Formula	Symmetry	Method	Shortest H–O distance [Å]	Shortest B–O distance [Å]	Shortest P–O distance [Å]	Shortest Mn–O distance [Å]
MnBPO6H2	P3221, No. 154	r²SCAN+U	0.97	1.45	1.52	2.15